DFT results

At the PBEsol level, Al replacing Ti (3-fold site) in hexagonal MoTi2C2Si [No. 186] (1 in 16) shows a substitutional energy of 2.31 eV.
At the r2SCAN level, Cr2Co3Ir3 [Fmmm] (remark: doubtful) shows a density of 13.95 g cm⁻³, a mean nearest-neighbour (NN) spacing of 2.601 angstrom, a unit-cell edge length a of 7.228 angstrom, a cell parameter along the b axis of 7.484 angstrom, a c-axis lattice parameter of 7.549 angstrom and a mean interatomic distance between iridium and its 12 nearest neighbouring atoms of 2.624 angstrom.
At the HSE06 level, monoclinic MoYN3(0 0 1) surface [No. 15] (5.8 Å film) shows a computed minimum vertical band gap of 2.479 eV.
At the PBEsol level, trigonal K2CsBr3 [No. 164] shows a directional harmonic mean hole mass ⟨1/mh*⟩⁻¹ of 1.381 m_0.
At the r2SCAN+SOC level, SrAl3Si [I4mm] shows a N(E) within ~0.4 eV of EF of 0.370 states/eV per atom.
According to LDA, tetragonal Ga5P4Sb(1 0 0) surface [No. 82] (17.6 Å film) has an EA of 3.74 eV.
At the r2SCAN0 level, Ir substituting for Pt in Ti2Pt2InBi [Fdd2] (1 in 8) (remark: doubtful) shows a total magnetic moment per cell of 0.250 μB and a maximum spin magnetic moment on a single atom of 0.059 μB.
According to SevenNet-0 (machine-learned potential), tetragonal Zn6Au3PdNi2 [No. 107] has a shear sound speed (polycrystalline) of 1.069 km s⁻¹ and a Debye temperature from elastic constants of 148.6 K.
According to GAM, a neutral vacancy on the Cr sublattice (site 1 of 2) in trigonal Cr2Ta4C3 [No. 156] (36-atom cell, from the pure elements) (remark: doubtful: it includes the strain energy of another functional's geometry) has a defect formation energy of 3.83 eV.
According to r2SCAN+rVV10, trigonal InNiRbCl6(11-20) surface [No. 149] (12.7 Å film) has an EA of 5.00 eV.
According to r2SCAN+D3(BJ), a sheet of HfTiSnS6 [R3] (2 layers) has an effective mass of electrons of 0.56 m_0.
According to vdW-DF2, Ga replacing Ge (6-fold site) in monoclinic SrGe2O5 [No. 15] (1 in 8) (remark: doubtful: it includes the strain energy of another functional's geometry) has a substitutional energy of 0.63 eV.
According to LDA, Al replacing Ga in hexagonal Ga2Ag3Ca [No. 191] (1 in 12) (remark: doubtful: it includes the strain energy of another functional's geometry) has a substitutional energy of -0.11 eV.
According to HSE06, Zn5SSe2Te2 [I-4m2] has a unit-cell edge length a of 4.134 angstrom, a c-axis lattice parameter of 28.90 angstrom, a density of 5.193 g cm⁻³, a mean nearest-neighbour (NN) spacing of 2.503 angstrom and a smallest interatomic separation of 2.407 angstrom.
At the r2SCAN+rVV10 level, Ag replacing Cu in tetragonal CuZrGeAs [No. 129] (1 in 8) shows a substitutional energy of 0.68 eV.
At the PBEsol level, a neutral vacancy on the Cl sublattice (next to 1 Mn) in tetragonal MnTl2NaCl6 [No. 87] (30-atom cell) shows a total magnetic moment per cell of 13 μB and a maximum spin magnetic moment on a single atom of 3.932 μB.
According to PBEsol, C substituting for B in CaB12Sn [Fm-3m] (1 in 48) has a substitutional energy of 0.62 eV.
At the PBEsol level, Hf4GePN2 [P-6m2] (remark: without LO-TO splitting) shows a highest-frequency Γ mode without LO–TO splitting of 523 cm^-1.
At the EAM (force field) level, rhombohedral Ni3PtCo4(11-20) surface [No. 160] (6.3 Å film) shows a surface energy γ of 2.26 J m-2.
At the r2SCAN level, a neutral vacancy on the Gd sublattice in rhombohedral GdKS2 [No. 166] (28-atom cell, from the pure elements) (remark: doubtful: the run may have ended in a false, metastable or unconverged electronic or spin state) shows a defect formation energy of 10.77 eV.
According to SG4, a neutral vacancy on the Y sublattice in tetragonal Pt2YLa2 [No. 127] (30-atom cell, from the pure elements) (remark: doubtful: it includes the strain energy of another functional's geometry) has a defect formation energy of 1.50 eV.
At the MS-PBEl level, monoclinic Zr2Hf5N2(0 1 0) surface [No. 12] (8.8 Å film) (remark: doubtful: it includes the strain energy of another functional's geometry) shows a surface energy γ of 1.62 J m-2.
According to SevenNet-0 (machine-learned potential), monoclinic Mg6Se4TeS [No. 8] has a volume of 27.4 Å3/atom.
At the PBEsol level, Ag2Cu3F8 [C2/m] shows an enthalpy of formation of -1.24 eV per atom.
According to LDA, a neutral Sn antisite on the Mg site in rhombohedral Sn2Mg [No. 155] (24-atom cell, Sn-rich) (remark: doubtful: it includes the strain energy of another functional's geometry) has a defect formation energy of 0.23 eV.
At the PBEsol level, orthorhombic Co2MoTi3Si3 [No. 38] shows a N(E) within ~0.4 eV of EF of 0.567 states/eV per atom.
At the rev-vdW-DF2 level, trigonal CaBa8Se3Te6 [No. 157] shows a computed band gap of 1.50 eV.
At the HSE06 level, tetragonal VCo2Si2 [No. 139] (remark: doubtful: the cells may be in different spin or electronic states, so their differences needn't come from the stated change) shows a volume of 11.9 Å3/atom.
According to MS0, hexagonal GaNiLa(11-20) surface [No. 194] (8.5 Å film) has a workfunction of 3.52 eV.
At the revTPSS level, Mg4SiGe [P4/mmm] shows a mixing energy relative to Mg2Ge and Mg2Si in the Fm-3m structure of -0.044 meV/atom.
At the PBEsol level, Sn replacing Bi in orthorhombic BiCu3S4 [No. 31] (1 in 4) shows a N(E) within ~0.4 eV of EF of 0.576 states/eV per atom.
According to r2SCAN, tetragonal AlNi2Hf2Sb [No. 122] has an enthalpy of formation of -0.71 eV per atom.